bare W(110), reaction [C4H9S]* + AlMe2(OiPr) → Me* + [C4H9S]AlMe(OiPr) (AlMe2(OiPr) = isopropoxodimethylaluminium) at a full inhibitor layer of butanethiol (bound by BuSH → C4H9S* + ½ H2; 6.1 per nm²), 1.48 nm² cell / rev-vdW-DF2//r2SCAN+rVV10 (remark: not checked against measurements; an inhibitor lifts off the surface, over an unknown barrier; from a constrained structure, not a true saddle) / transition-state level, with the zero of energy at the separated reactants 3.32 eV / E_a from the adsorbed state 3.65 eV
clean TiN(100), reaction [C4H7O]* + Mo(CO)6 → [C4H7O]Mo(CO)5* + CO at a full inhibitor layer of butanal (bound by butanal → C4H7O* + ½ H2; 5.6 per nm²), less one molecule per cell,, in-plane cell area 1.78 nm² / optB88-vdW//r2SCAN+rVV10 (remark: not checked against measurements; an unconfirmed saddle) / transition-state level, with the zero of energy at the separated reactants 1.39 eV / E_a from the adsorbed state 2.06 eV
methylated a-SiO2 representing SiOCH, with surface densities of 2.8 nm⁻² for Si-CH3 and 1.4 nm⁻² for OH, reaction O-H* + Si(OH)(OtBu)3 → O-Si(OH)(OtBu)2* + tBuOH (Si(OH)(OtBu)3 = tris(tert-butoxy)(hydroxy)silane) at a full inhibitor layer of (dimethylamino)trimethylsilane (bound by SiMe3(NMe2) + H* → SiC3H9* + C2H7N; 0.7 per nm²), in-plane cell area 1.45 nm² / rev-vdW-DF2//r2SCAN+rVV10 (remark: not checked against measurements; one patch of a glass that a learned potential made; the slab may have a lower form) / transition-state level, with the zero of energy at the separated reactants 1.16 eV / E_a from the adsorbed state 2.04 eV / TS energy on the inhibited surface relative to that on the uninhibited surface, each at its best site 1.00 eV / final-state energy with products adsorbed, relative to reactants at infinite separation -0.15 eV / E(separated products) − E(separated reactants) 0.07 eV
pristine Ru(0001), reaction [C3H4F3S]* + HfCl4 → Cl* + [C3H4F3S]HfCl3 at a full inhibitor layer of CF3C2H4SH (bound by CF3C2H4SH → C3H4SF3* + ½ H2; 5.7 per nm²), in-plane cell area 1.57 nm² / rev-vdW-DF2//r2SCAN+rVV10 (remark: not checked against measurements; an inhibitor lifts off the surface, over an unknown barrier; from a constrained structure, not a true saddle; includes a rearrangement of the surface; the top may be a constrained point on the way into the layer) / transition-state level, with the zero of energy at the separated reactants 2.30 eV
amorphous HfO2 film surface with an areal OH density of 6.7/nm², reaction O-H* + Hf(NMe2)4 → O-Hf(NMe2)3* + HNMe2 (Hf(NMe2)4 = tetrakis(dimethylamido)hafnium) at a full inhibitor layer of 1,2-ethanedithiol (bound by ethanedithiol + OH* → C2H5S2* + H2O; 3.3 per nm²), in-plane cell area 1.19 nm² / optB88-vdW//r2SCAN+rVV10 (remark: not checked against measurements; from a constrained structure, not a true saddle; one patch of a glass that a learned potential made) / transition-state level, with the zero of energy at the separated reactants 0.61 eV / E_a from the adsorbed state 1.65 eV / TS energy on the inhibited surface relative to that on the uninhibited surface, each at its best site 2.62 eV
pristine Cu(111), reaction [C6H6N]* + Ir(MeCp)(chd) → MeCp* + [C6H6N]Ir(chd) (Ir(MeCp)(chd) = (1,3-cyclohexadiene)(methylcyclopentadienyl)iridium) at a full inhibitor layer of aniline (bound by aniline → C6H6N* + ½ H2; 5.4 per nm²), less one molecule per cell,, in-plane cell area 1.48 nm² / r2SCAN+rVV10 (remark: not checked against measurements; an inhibitor lifts off the surface, over an unknown barrier; from a constrained structure, not a true saddle; includes a rearrangement of the surface; the products lie above the transition state; the top may be a constrained point on the way into the layer) / transition-state level, with the zero of energy at the separated reactants 1.93 eV
pristine Pt(111), reaction HfCl4 → HfCl3* + Cl* at a full inhibitor layer of pyridine (bound by pyridine → C5H4N* + ½ H2; 4.2 per nm²), less one molecule per cell,, in-plane cell area 1.67 nm² / optB88-vdW//r2SCAN+rVV10 (remark: not checked against measurements; the inhibitors move aside, over an unknown barrier; the top may be a constrained point on the way into the layer) / transition-state level, with the zero of energy at the separated reactants -0.45 eV / TS energy on the inhibited surface relative to that on the uninhibited surface, each at its best site 0.77 eV
amorphous Al2O3 film surface with an areal OH density of 7.2/nm², reaction O-[C6H12BO2]* + MoO2Cl2 → O-MoO2Cl* + [C6H12BO2]Cl at a full inhibitor layer of pinacolborane (bound by HBpin + H* → BC6H12O2* + H2; 2.7 per nm²), in-plane cell area 1.11 nm² / ωB97M-V//r2SCAN+rVV10 (remark: not checked against measurements; an unconfirmed saddle; one patch of a glass that a learned potential made; the slab has a lower form) / transition-state level, with the zero of energy at the separated reactants 0.14 eV / E_a from the adsorbed state 0.81 eV
amorphous MoO3 slab with a surface OH density of 4.1 per nm², modeling the native oxide on molybdenum, reaction [C2H3O2]* + MoO2Cl2 → Cl* + [C2H3O2]MoO2Cl* at a full inhibitor layer of acetic acid (bound by AcOH + OH* → C2H3O2* + H2O; 4.1 per nm²), less one molecule per cell,, in-plane cell area 1.46 nm² / rev-vdW-DF2//r2SCAN+rVV10 (remark: not checked against measurements; a structure isn't fully relaxed; from a constrained structure, not a true saddle; one patch of a glass that a learned potential made; the reference layer relaxed to a lower form) / transition-state level, with the zero of energy at the separated reactants 0.02 eV / E_a from the adsorbed state 0.52 eV
amorphous WO3 with 4.1 × 10¹⁴ OH/cm² (model of W native oxide), reaction O-[C6H11]* + MoO2Cl2 → O-MoOCl2(O[C6H11])* at a full inhibitor layer of 3-hexyne (bound by hexyne + H* → C6H11*; 2.7 per nm²), in-plane cell area 1.46 nm² / optB88-vdW//r2SCAN+rVV10 (remark: not checked against measurements; a surface atom is drawn up, over an unknown barrier; from a constrained structure, not a true saddle; its electronic state is in doubt; one patch of a glass that a learned potential made) / transition-state level, with the zero of energy at the separated reactants 2.17 eV / E_a from the adsorbed state 2.83 eV
(0001) facet of wurtzite-type ZnO bearing 5.6 bridging hydroxyl (OH) groups per square nanometer, reaction HfCl4 → HfCl3* + Cl* at a full inhibitor layer of butanethiol (bound by BuSH + OH* → C4H9S* + H2O; 5.5 per nm²), less one molecule per cell,, in-plane cell area 1.44 nm² / rev-vdW-DF2//r2SCAN+rVV10 (remark: not checked against measurements; the polar slab has an unscreened field; the top may be a constrained point on the way into the layer; the top of the way in, as none of the reaction's own was located) / transition-state level, with the zero of energy at the separated reactants 0.72 eV
hydroxylated ZrO2(-111) in the monoclinic phase, with 4.5 bridging OH/nm², reaction Zr(NMe2)4 → Zr(NMe2)3* + NMe2* (Zr(NMe2)4 = tetrakis(dimethylamido)zirconium) at a full inhibitor layer of butanethiol (bound by BuSH + OH* → C4H9S* + H2O; 3.0 per nm²), less one molecule per cell,, in-plane cell area 1.33 nm² / ωB97M-V//r2SCAN+rVV10 (remark: not checked against measurements; a lower path may exist; the top may be a constrained point on the way into the layer; the top of the way in, as none of the reaction's own was located) / transition-state level, with the zero of energy at the separated reactants -1.06 eV / TS energy on the inhibited surface relative to that on the uninhibited surface, each at its best site 0.84 eV